DFT results

Compound  Space group  System  Theory  Remark  Result
amorphous phase of In-Ga-Zn-O with 2:3:1 cation stoichiometry  -  O atom (neighbours Ga at 1.81 Å (which has 4 O), Ga at 1.86 Å (4 O); 3.0 Å from the defect) at interstitial H (charge -1; as H on metal; nearest metals In at 1.8 Å, Zn at 1.9 Å, Ga at 2.3 Å, In at 2.6 Å and In at 3.5 Å)  LAK ΔSCF on r²SCAN geometries  not checked against measurements; a learned potential made the glass; usually not the lowest form at this charge; includes a lasting rearrangement of the glass; without the cell's charged background, about 0.2 eV higher per unit of positive charge  O 1s core-level shift (CLS) from the mean O binding energy in the pristine film -0.26 eV
amorphous In-Zn mixed oxide with a molar In-to-Zn ratio of 1:2  -  O atom (neighbours Zn at 1.98 Å (which has 4 O), Zn at 1.99 Å (4 O), Zn at 2.00 Å (4 O), In at 2.08 Å (5 O); 2.38 Å from the defect) at an O vacancy (charge +2; the missing O was bonded to 2 In and 2 Zn; nearest metals In at 2.4 Å, Zn at 2.5 Å, Zn at 2.7 Å, In at 2.8 Å and Zn at 2.9 Å)  r²SCAN ΔSCF  not checked against measurements; a learned potential made the glass; includes a lasting rearrangement of the glass; without the cell's charged background, about 0.2 eV higher per unit of positive charge  O 1s core-level shift (CLS) from the mean O binding energy in the pristine film 0.15 eV
m-HfO₂(001) on a-SiO₂  -  O atom (bonded to 2 Hf at 1.90 to 1.94 Å with an angle of 137°; 2.7 Å from the defect's centre; 0.9 Å into the monoclinic HfO2 from the interface) at an O vacancy (charge 0; 3.5 Å into the monoclinic HfO2 from the interface) in a stack  HSE06 ΔSCF  atoms' shifts narrowly missed their lab check; one small model of the interface  O 1s chemical shift relative to the same atom in the absence of the defect -0.06 eV
amorphous In-Ga mixed oxide with a molar In-to-Ga ratio of 1:2  -  O atom (neighbours Ga at 1.82 Å (which has 4 O), Ga at 1.94 Å (5 O), Ga at 1.96 Å (5 O); 2.17 Å from the defect) at an O vacancy (charge +2; the missing O was bonded to 2 In and 1 Ga; nearest metals Ga at 2.1 Å, In at 2.2 Å, In at 2.4 Å, Ga at 2.9 Å and Ga at 3.4 Å)  r²SCAN ΔSCF  not checked against measurements; a learned potential made the glass; without the cell's charged background, about 0.2 eV higher per unit of positive charge  O 1s core-level shift (CLS) from the mean O binding energy in the pristine film 0.30 eV
α-Al2O3  R-3c  Hf on Al's site next to Hf on Al's site, charge -2, atom: O with 2 Al at 1.72 to 1.84 Å and 2 Hf at 2.02 Å, 2.0 Å from the defect  HSE06 ΔSCF on r²SCAN geometries  such values missed their lab check  O 1s core-level shift relative to the perfect crystal -1.48 eV
HfO₂(-111) (monoclinic, hydroxylated, 2.3 terminal OH nm⁻² + 2.3 bridging OH nm⁻²)  -  O atom (in C8H20N2OTa; bonded to H and Ta, and to Hf of the surface) of the adsorbed product of the step O-Ta(NtBu)(NEt2)2* + H2O → O-Ta(NtBu)(NEt2)(OH)* + HNEt2 (earlier: Ta(NtBu)(NEt2)3 binds at O-H and loses NEt2 as HNEt2), surface coverage 0.76 nm⁻²  PBEsol ΔSCF on r²SCAN+rVV10 geometries  not checked against measurements; the product may have lower forms  shift in O 1s core ionisation energy relative to oxygen attached to 2 H in H₂O gas -2.74 eV
SiO₂ on (111) silicon  -  O atom (bonded to 2 Si at 1.59 to 1.78 Å with an angle of 120°; 2.3 Å from the defect's centre; 5.8 Å into the amorphous SiO2 from the other interface) at interstitial H (charge -1; 6.0 Å into the amorphous SiO2 from the interface) in a stack  HSE06 ΔSCF  atoms' shifts narrowly missed their lab check; one small model of the interface  O 1s chemical shift relative to the same atom in the absence of the defect -2.57 eV
amorphous In-Zn oxide (In:Zn = 2:1)  -  O atom (neighbours Zn at 1.96 Å (which has 4 O), In at 2.10 Å (6 O), In at 2.22 Å (5 O); 2.36 Å from the defect) at an O vacancy with one H 4.4 Å away (charge -1; as H on metal; the missing O was bonded to 2 In and 2 Zn; the metals nearest to the vacant site are In at 1.8 Å, In at 2.0 Å, Zn at 2.2 Å, Zn at 3.2 Å and In at 3.5 Å)  LAK ΔSCF on r²SCAN geometries  not checked against measurements; a learned potential made the glass; the structure isn't a minimum in HSE06; it may ionize in a larger cell; metals trap two of the electrons, and in HSE06 such forms are almost never as stable as charge +1; without the cell's charged background, about 0.2 eV higher per unit of positive charge  O 1s core-level shift (CLS) from the mean O binding energy in the pristine film -1.14 eV
HfO₂ on (001) silicon  -  O atom (bonded to 1 Si at 1.64 Å and 1 Hf at 2.07 Å with an angle of 136°; 4.1 Å from the defect's centre; 0.9 Å into the amorphous HfO2 from the interface) at a Si dangling bond (backed by two Si and one O) with added OH (charge 0; 0.4 Å into the amorphous HfO2 from the interface) in a stack  HSE06 ΔSCF  atoms' shifts narrowly missed their lab check; one small model of the interface  O 1s BE shift (reference: mean peak position inside the amorphous HfO₂, defect absent) 0.38 eV
non-crystalline HfO₂ layer over a non-crystalline Al₂O₃ underlayer  -  O atom (bonded to 3 Hf at 2.04 to 2.36 Å; 4.7 Å from the defect's centre; 3.3 Å into the amorphous HfO2 from the other interface) at an O vacancy (charge 0; 4.1 Å into the amorphous HfO2 from the interface) in a stack  PBEsol ΔSCF on HSE06 geometries  atoms' shifts narrowly missed their lab check; one small model of the interface  O 1s chemical shift relative to the same atom in the absence of the defect -0.06 eV; initial-state part of the defect-induced O 1s BE shift (same atom, with vs. without the defect) -0.01 eV; screening part of the defect-induced O 1s core-level shift (same atom, with vs. without the defect) -0.05 eV
O-precovered Ru(0001) (0.25 ML, hcp sites, 2×2)  -  O atom (in CH3O; bonded to C, and to 3 Ru of the surface) of the adsorbed product of the step MeOH → OMe* + H* (MeOH dissociates at a bond to H), surface coverage 0.99 nm⁻²  RPBE ΔSCF on r²SCAN+rVV10 geometries  not checked against measurements; the product may have lower forms  core-level O 1s binding-energy shift (relative to O bonded to H and C in gaseous MeOH, after adding the adsorbate-free surface's work function) -2.63 eV
hydroxylated (010) face of beta-Ga₂O₃ bearing 5.8 terminal and 5.8 bridging OH groups per square nanometer  -  O atom (in C2F3O2; bonded to C, and to Ga of the surface; one of 2 alike) of the adsorbed product of the step OH* + CF3COOH → O2CCF3* + H2O, surface coverage 0.73 nm⁻²  r²SCAN ΔSCF on r²SCAN+rVV10 geometries  not checked against measurements; the product may have lower forms  ΔBE(O 1s) vs. O bonded to C in CF₃COOH(g) -1.94 eV; initial-state contribution to the oxygen 1s chemical shift from oxygen bonded to carbon in CF₃COOH vapour -0.18 eV; final-state contribution to the O 1s core-level shift relative to O bonded to C in gas-phase CF₃COOH -1.76 eV
cubic Y2O3  Ia-3  Ge on Y's site next to Ge on Y's site, charge +2, on the Y site with 6 O at 2.25 to 2.33 Å, atom: O with 1 Ge at 1.82 Å and 3 Y at 2.44 to 2.58 Å, 1.8 Å from the defect  PBEsol ΔSCF on r²SCAN geometries  such values missed their lab check  O 1s core-level shift relative to the perfect crystal 1.37 eV
amorphous Al₂O₃ on cubic bixbyite In₂O₃(001)  -  O atom (bonded to 1 Mg at 2.10 Å and 3 In at 2.10 to 2.23 Å; bonded to the added Mg; 2.4 Å into the bixbyite In2O3 from the interface) at Mg on In's site with added H (charge 0; 3.8 Å into the bixbyite In2O3 from the interface) in a stack  PBEsol ΔSCF on HSE06 geometries  atoms' shifts narrowly missed their lab check; one small model of the interface  core-level O 1s binding-energy shift (relative to the mean line inside the bixbyite In2O3 without the defect) -0.23 eV; initial-state part of the O 1s shift (relative to the mean line inside the bixbyite In2O3 without the defect) -0.45 eV; final-state (screening) part of the O 1s shift (relative to the mean line inside the bixbyite In2O3 without the defect) 0.22 eV
non-crystalline Al₂O₃ layer over a non-crystalline SiO₂ underlayer  -  O atom (bonded to 3 Al at 1.76 to 1.92 Å; 2.5 Å from the defect's centre; 3.7 Å into the amorphous Al2O3 from the other interface) at interstitial H (charge -1; 5.4 Å into the amorphous Al2O3 from the interface) in a stack  HSE06 ΔSCF  atoms' shifts narrowly missed their lab check; one small model of the interface; includes a wider rearrangement of the stack; atoms move off their sites  O 1s chemical shift relative to the same atom in the absence of the defect -1.40 eV
amorphous In-Ga mixed oxide with a molar In-to-Ga ratio of 3:1  -  O atom (neighbours Ga at 1.93 Å (which has 6 O), Ga at 1.98 Å (5 O), In at 2.24 Å (6 O), In at 2.27 Å (6 O)), melt-quench model no. 8, without defects  HSE06 ΔSCF on r²SCAN geometries  not checked against measurements; a learned potential made the glass  O 1s core-level shift (CLS) from the mean O binding energy in the pristine film -0.20 eV